Computed values

Compound, Space group, Method, E_f [eV/atom]
ordered Hf₁.₅Zr₀.₅MoN₃, P6̄m2, MACE-MPA-0 (machine-learned potential), -1.20